Computed values

With ωB97X-D3(BJ), we obtain for gaseous Ti(NH2)(NMe2)⁻ (doublet, anion of: amido(dimethylamido)titanium) a Hirshfeld atomic charge of Ti of -0.25 e, a Hirshfeld group charge q(NH2) of the amido ligand of -0.34 e, a NMe₂ fragment Hirshfeld charge of -0.41 e, a Hirshfeld atomic spin population of titanium of 1.06, a sum of Hirshfeld atomic spin populations over the amido ligand of -0.02 and a NMe2 Hirshfeld spin population of -0.03.
Calculations on SiI2 adsorbed on Si-terminated ZrSi2(021) (axes c < a < b) with detailed balance with unit sticking on rev-vdW-DF2 (remark: this method missed its lab check on binding energies) yield a desorption rate constant at 200 °C, log10(k/s⁻¹) of -8.9, a desorption rate constant at 300 °C, log10(k/s⁻¹) of -4.4 and a desorption rate constant at 400 °C, log10(k/s⁻¹) of -1.2.
With hybrid DFT (HSE06), we obtain for oxygen vacancy in amorphous indium–gallium–zinc oxide (In:Ga:Zn atomic ratio 10:1:1) (Fermi level at the conduction band edge, relative to ½O₂) (remark: a learned potential made the glass; not checked against measurements) a site-to-site variation (standard deviation) of ΔHf for the defect with charge +2 of 0.65 eV.
With r2SCAN+rVV10, we obtain for wurtzite AlN with Yb on 16.7% of the cation sites (stress-free, one quasi-random Al40Yb8N48 cell, uniform polarization reversal through the layered hexagonal structure) (remark: this method missed its lab check; real films switch at far lower fields) an ideal coercive field from the steepest point of the switching energy profile, forward of 25.9 MV/cm and an intrinsic switching field from the maximum slope of the energy path, backward of 25.6 MV/cm.
Calculations on the gas-phase reaction TaH2 → TaH + H with a collision-limit estimate on PBE0-D3(BJ) (remark: not checked against measurements; spin-orbit coupling is treated only roughly; a ground state's spin is unsure) yield a log10 of the upper-bound first-order rate constant (s⁻¹) in the high-pressure limit at 200 °C of -18.9, a log10 of the upper-bound first-order rate constant (s⁻¹) in the high-pressure limit at 300 °C of -13.0 and a log10 of the upper-bound first-order rate constant (s⁻¹) in the high-pressure limit at 400 °C of -8.8.
Calculations on tetragonal (P42/nmc) ZrO₂ doped with 6.25 at.% Ge (cation basis) (lattice-matched to the polar phase's (001) plane under +1% biaxial strain, own minimum-energy orientation, cation disorder from a single Zr₃₀Ge₂O₆₄ SQS) with r2SCAN+rVV10 (remark: not checked against measurements; the tetragonal cell is distorted, and is tetragonal only on average) yield a pseudocubic short-axis length of 5.050 Å, an intermediate axis length of the pseudocubic unit cell of 5.093 Å and a largest pseudocubic lattice parameter of 5.349 Å.
With RPBE ΔSCF on r2SCAN+rVV10 geometries, we obtain for a C atom (bonded to 3 H and C; one of 2 alike) of intact adsorbed acetone on bare NiAl (110) substrate (adsorbate coverage of 1.08 per nm²) (remark: not checked against measurements) a core-level C 1s binding-energy shift (relative to C bonded to 3 H and C in gaseous acetone, after adding the adsorbate-free surface's work function) of -2.19 eV.
With CCSD(T)//ωB97X-D3(BJ), we obtain for cleavage of the SbOBr–O bond in gas-phase SbO₂Br (remark: not checked against measurements) a bond dissociation energy at 0 K of 2.34 eV.
Calculations on an ordered monolayer of the phosphonic acid C18H39O3P (R-PO(OH)2 → RPO3* + H2, R = octadecyl) on bare (111)-oriented copper surface (4.55 molecules per square nanometre, with 1 in the computational cell) with optB88-vdW on rev-vdW-DF2 geometries (remark: not checked against measurements) yield an average reaction energy per adsorbate (uncoated surface and gas as reference, negative = favourable) of -2.89 eV.
Calculations on an O vacancy with added H near the interface of amorphous SiO2 on amorphous InGaZnO4 (model 2) (1.2 Å into the amorphous InGaZnO4 from interface 1) with TASK (remark: one site in one model; the glass itself may hold the carrier; the passivant doesn't stay bonded at the defect; the defect moves or rebonds away from this site; an unsure charge correction; its depth differs with its charge; the same calculation in HSE06 missed its lab check) yield an E(+3/+1) − EV, with EV of amorphous InGaZnO₄ of 2.29 eV.
Calculations on CdGeSr [Pnma, no. 62] (r²SCAN geometry, b < a < c setting) with DFT (r2SCAN) (remark: its Fermi surface is small, so slight doping could change this greatly) yield an average carrier speed at the Fermi level of 3.88 ×10⁵ m/s.
Calculations on the aqueous cleavage of the Si-O bond of Si(OSi(OH)3)2(OH)-OSi(OH)3 (a cluster model of SiO2) by water (3 further explicit waters, in pure water, associative path) with ωB97M-V/C-PCM//B3LYP-D4 (remark: this method missed its lab check; the change with temperature is unreliable) yield a log10(k_Eyring/s⁻¹) per bond at 80 °C in pure water of -1.3 and a log10(k_Eyring/s⁻¹) per bond at 160 °C in pure water of -0.7.
With RPBE on r2SCAN geometries, we obtain for an additional ruthenium atom in the amorphous Ru₅₀Ta₅₀ matrix (largest interstitial voids as initial sites, relaxed, arithmetic mean over sites) (remark: the same calculation in r2SCAN missed its lab check; a learned potential made the glass; single hops understate the barrier to diffusion) a lowest single-hop migration barrier of 1.05 eV.
Calculations on Cu self-diffusion along the coincidence interface of Cu(111) with Si-terminated 3C-SiC(111) (matched at 13:9 surface cells, rotated by 13.9°, SiC strained by -1.4% and -1.4%) with DFT (r2SCAN) (remark: this method missed its lab check; an idealized interface) yield a Cu vacancy formation energy of 0.97 eV and an energy required to form a Cu self-interstitial of 2.22 eV.
Calculations on the gas-phase dissociative ionization e⁻ + MoCp(allyl)(CO) → MoCp(allyl) + CO⁺ + 2 e⁻ with r2SCAN-D4//ωB97X-D3(BJ) (remark: not checked against measurements; a ground state's spin is unsure) yield a thermochemical threshold at 0 K of 16.03 eV.
With rev-vdW-DF2, we obtain for a single Zn-for-Al substitution in the surface plane of Al₃Sc(111) with mixed Al/Sc termination (remark: this method missed its lab check on pure metals) an energy to replace one aluminum atom with zinc using the elemental solids as reservoirs of 0.32 eV and an impurity segregation energy, E(this site) − E(same site type 4.9 Å deep) of 0.17 eV.
With CCSD(T)//ωB97X-D3(BJ), we obtain for electron-induced dipolar dissociation (DD) of an isolated Ni(OAc) molecule into Ni⁺ and [OAc]⁻ (remark: not checked against measurements) a thermochemical threshold at 0 K of 8.62 eV.
With HSE06 on r2SCAN geometries, we obtain for an O atom (bonded to 4 Zn at 1.94 to 2.05 Å) in amorphous In-Ga-Zn oxide (In:Ga:Zn = 1:1:4) (defect-free, quenched sample 4) (remark: such values missed their lab check; a learned potential made the glass) a ¹⁷O quadrupolar coupling constant C_Q of 3.96 MHz.
With rev-vdW-DF2//r2SCAN+rVV10, we obtain for the reaction Hf(NMe2)4 → Hf(NMe2)3* + NMe2* (Hf(NMe2)4 = tetrakis(dimethylamido)hafnium) on a-TiO₂ with an OH site density of 4.1 sites/nm² (1.46 nm² of surface per supercell) (remark: r2SCAN+rVV10 missed its lab check on barriers; one patch of a glass that a learned potential made) an activation barrier relative to the adsorbed state of 0.83 eV and a transition-state energy referenced to the reactants at infinite separation of -1.18 eV.
Calculations on an inhibitor layer of CF3C2H4SH (bound by CF3C2H4SH → C3H4SF3* + ½ H2) on W (110), bare (1.48 nm² of surface per supercell) with rev-vdW-DF2//r2SCAN+rVV10 (remark: r2SCAN+rVV10 missed its lab check on layers' densities and losses; its electronic state is in doubt) yield a θ_sat, until sites run out or further molecules gain over 2.0 eV less than the first of 6.1 molecules per nm².
With r2SCAN+rVV10, we obtain for AlMe3 adsorbed on bare amorphous InGaZnO4 (molecular adsorption, coverage 0.86 nm⁻²) (remark: one small patch, and a learned potential made the glass; at best metastable, as a reacted form is lower in r2SCAN+rVV10) a substrate deformation energy E_def,sub of 0.59 eV, an adsorbate deformation energy of 1.26 eV, an interaction energy between the deformed adsorbate and the deformed surface of -4.35 eV and a non-local dispersion part of the adsorption energy of -0.35 eV.
Calculations on Si dangling bond back-bonded to two Si and one O near the HfO₂/Si(001) interface (d = 0.5 Å into Si, interface 1: upper Si(001)/HfO₂) with hybrid DFT (HSE06) (remark: one site in one model; this method failed its lab check) yield an ε_vert(+1→0) − EV(Si) of 0.78 eV, an energy gained by relaxing the defect in charge state 0 from the geometry of charge state +1 of 0.49 eV, an ε_vert(0→+1) − EV(Si) of -0.08 eV, an energy gained by relaxing the defect in charge state +1 from the geometry of charge state 0 of 0.37 eV and a configuration coordinate displacement ΔQ for the +1/0 transition of 3.7 amu^½ Å.
With DFT (r2SCAN), we obtain for an In atom (bonded to 5 O; to 4 O without the defect; 2.93 Å from the defect) at interstitial H (charge +1; as a hydroxyl; nearest metals Zn at 2.3 Å, In at 2.6 Å, In at 2.7 Å, In at 2.9 Å and In at 2.9 Å) in non-crystalline In–Ga–Zn oxide with [In]:[Ga]:[Zn] = 2:1:1 (remark: such values missed their lab check, which had only other elements; a learned potential made the glass; the sign means little, as η is near 1) a C_Q(¹¹⁵In) of -325 MHz and a quadrupole asymmetry parameter η of 0.92.
With LAK on r2SCAN geometries, we obtain for InAs (F-43m) with Sn on 6.25% of the In sites (1.1×10²¹ cm⁻³) (periodic array of neutral dopants, at the undoped r2SCAN+rVV10 lattice, no spin-orbit coupling) (remark: the same calculation in HSE06 missed its lab check; the sampled k-points may miss some valleys) a Fermi level position above the VBM of 1.715 eV and an energy upshift ΔE of the fundamental absorption edge of 1.233 eV.